Calculated properties

Crystal	Symmetry	Case	Functional	Remark	Surface energy [J/m2]
cubic Cs2AgGaCl6	Fm-3m	(110) facet, 10.8 Å thick film	r²SCAN	-	0.23
VSn2	P6422	(0001) surface, 4.9 Å film	HSE	doubtful: it includes the strain energy of another functional's geometry	0.47
Mg3PdAl3Ge2	P-62m	(10-10) surface, 17.5 Å film	r²SCAN+rVV10	doubtful: it includes the strain energy of another functional's geometry	1.10
MgCo4Ge6	I-42m	(100) surface, 9.1 Å film	r²SCAN	-	1.74